With r2SCAN+rVV10, we obtain for a C atom (bonded to H and 2 C; one of 3 alike) of gaseous tris(acetylacetonato)indium (In(acac)3) (in the isolated-molecule limit) a bonded C–H distance of 1.08 Å and a C-C bond distance of 1.40 Å.
Calculations on AlMe2Cl adsorbed on bare Cu(110) (coverage 0.93 per nm², intact) with r2SCAN+rVV10 yield a length of the shortest adsorbate-to-surface Al-Cu bond of 2.50 Å, a length of the shortest adsorbate-to-surface Cl-Cu bond of 2.32 Å, a length of the shortest adsorbate-to-surface C-Cu bond of 2.26 Å, a largest change in Al-Cl bond length on adsorption of 0.310 Å, a largest change in Al-C bond length on adsorption of 0.099 Å and a largest change in C-H bond length on adsorption of 0.016 Å.
With HSE06-D3(BJ)//r2SCAN+rVV10, we obtain for the etch step (*O)SiF3 + CH3F(g) → *OCH3 + SiF4(g) (CH3F breaking the last Si-O back bond; once the site has reacted with 1 HF) on a-SiO₂ with 4.1 F atoms/nm² (scission of the 1.61 Å bond at the Si with starting bonds Si-F 1.56, 1.57, 1.57 Å and Si-O 1.61 Å, in-plane cell area 1.45 nm²) (remark: not checked against measurements; one patch of a glass that a learned potential made; one site of one small amorphous model; the surface is metastable, as it has a lower form) an energy change on adsorption of the intact reactant (negative if bound) of -0.12 eV, a reaction energy ΔEr (free reactants → free products) of -0.02 eV, a rxn energy (sep. reactants → sep. products, best site found) of -0.28 eV and an energy change on forming the adsorbed products from the separated reactants of -0.39 eV.
Calculations on CaCdPb (P-62m) (r2SCAN structure) with PBEsol yield a resistivity–mean free path product for transport along a, constant-λ approximation of 40.9 ×10⁻¹⁶ Ω m², a c-axis ρ₀λ figure of merit in the constant-mean-free-path approximation of 45.3 ×10⁻¹⁶ Ω m² and a resistivity-mean free path product ρλ in the constant-λ approximation (from the orientationally averaged conductivity) of 42.3 ×10⁻¹⁶ Ω m².
Calculations on the gas-phase conversion of BF₃ to BClF₂ via protonolysis by HCl with release of HF with PW6B95-D3(BJ)//ωB97X-D3(BJ) (remark: the same calculation in ωB97M-V missed its lab check on activation energies) yield a ΔH‡(298 K) relative to separated reactants on the singlet surface of 110.1 kJ/mol.
With PBEsol on HSE06 geometries, we obtain for a vacancy on the O sublattice paired with an interstitial H atom in monoclinic hafnium(IV) oxide (P2₁/c) (defect charge -2, S = 1/2, O position (4 × Hf, d_avg = 2.20 Å), ~C1 point symmetry) a total hydrogen spin population of 0.01 electrons, a total hafnium spin population of 0.68 electrons and a total oxygen spin population of 0.31 electrons.
Calculations on the gas-phase dissociation AlMe(NHtBu) → AlMe + NHtBu with B2GP-PLYP-D3(BJ)//ωB97X-D3(BJ) (remark: not checked against measurements) yield a bond dissociation energy (BDE) at 0 K of 2.76 eV.
Calculations on the gas-phase reaction Hf(vinyl)Cl3 → HfCl3 + vinyl with PBE0-D3(BJ) yield a d_reactant(Hf-C), leaving ligand of 2.157 Å, a sum of Wiberg-Mayer bond orders to the leaving ligand of 0.90, a relaxed force constant of the cleaved bond, before cleavage of 232 N/m, a total Bader charge of the departing ligand in the reactant complex of -0.50 e and an electronic dissociation energy with fragments kept at their geometries in the reactant of 399 kJ/mol.
Calculations on the gas-phase reaction MnCp(CO)2(CNMe) → MnCp(CO)2 + CNMe (CNMe: methyl isocyanide) with CCSD(T)//PBE0-D3(BJ) (remark: a ground state's spin is unsure) yield a bond dissociation enthalpy (BDE) at 298 K of 227.5 kJ/mol.
Calculations on the surface reaction CCCHCHCC(ads) + O(ads) → CCCHCCC(ads) + OH(ads) on Mo(321) with rev-vdW-DF2 (remark: this method missed its lab check; a much lower path may exist) yield a barrier height from the separately adsorbed reactants of 2.01 eV.
With HSE06 on r2SCAN geometries, we obtain for Ge:P (Fd-3m, 3.12 at.% substitutional, N_P = 1.4×10²¹ cm⁻³) (neutral dopants on a regular lattice, r2SCAN cell of the dopant-free crystal, SOC off, L valley used for the CBM) (remark: not checked against measurements) a cell volume times rms matrix element of the dopant potential between conduction states separated by 1.11 Å⁻¹ and lying 0.03 eV from the band edge of 51 eV Å³.
With DD-PBE0 on HSE06 geometries, we obtain for Si at the Al position paired with a vacancy on the Al sublattice in corundum (aluminum(III) oxide) (charge 0, spin 1, about C1 symmetry, nucleus: Al with 6 O at 1.82 to 1.99 Å, 1.94 Å from the atom with the most spin) a ²⁷Al CQ of 3.50 MHz and a net unpaired spin inside the atomic Voronoi polyhedron of -0.007 electrons.
Calculations on the gas-phase reaction Al(CH3CH(CH3)O)(CH3)2 + Si(OH)(OSiH3)3 → Al(CH3CH(CH3)O)(CH3)(OH) + Si(CH3)(OSiH3)3 (second reactant: a molecular model of a lone silanol; surface modeled: silica) with ωB97M-V//ωB97X-D3(BJ) yield a transmission coefficient κ (Eckart tunneling, highest TS, 100 °C) of 1, a transmission coefficient κ (Eckart tunneling, highest TS, 200 °C) of 1, a transmission coefficient κ (Eckart tunneling, highest TS, 300 °C) of 1 and a transmission coefficient κ (Eckart tunneling, highest TS, 400 °C) of 1.
Calculations on a Ge dangling bond (backed by two Si and one Ge) near the interface of SiO2 on relaxed Si0.75Ge0.25(001) (0.9 Å into the Si0.75Ge0.25 from interface 1, total charge +1, reaction: Ge-H + H on an anion → bare Ge + H2) with r²SCAN (remark: one path at one site in one model; the reactants have a lower arrangement; the same calculation in HSE06 missed its lab check) yield an EIS relative to isolated DB⁰ + H₂(g) + h⁺ at the Si₀.₇₅Ge₀.₂₅ VBM of 0.64 eV.
Calculations on Bi_Se defect in a free-standing 2H-WSe₂ monolayer with r2SCAN+rVV10 + spin-orbit coupling (remark: such values missed their lab check) yield a transition level ε(+/0) measured from the VBM of -0.25 eV, a transition level ε(+/0) measured down from the CBM of 1.66 eV, an ε(+1/0) vs. vacuum of -5.34 eV, a transition level ε(0/-) measured from the VBM of 0.53 eV, a transition level ε(0/-) measured down from the CBM of 0.88 eV and an ε(0/-1) vs. vacuum of -4.56 eV.
Calculations on the reaction Si-N + HF → Si-F + H-N of one molecule with one Si-N bond in hydrogenated amorphous silicon carbonitride (SiCN:H) with 39% H (modelled as Si36N22C28H54) (at one 1.77 Å bond picked as typical, with the attacked Si bonded to 1 N and 3 C, and the leaving N to 3 Si at angles of 113° and 119° to the bond) with r2SCAN+rVV10 (remark: this method missed its lab check on reaction energies; the glass is a bond-switching model) yield a ΔEr with respect to the isolated gas molecule and the empty glass host (exothermic if < 0) of -0.08 eV.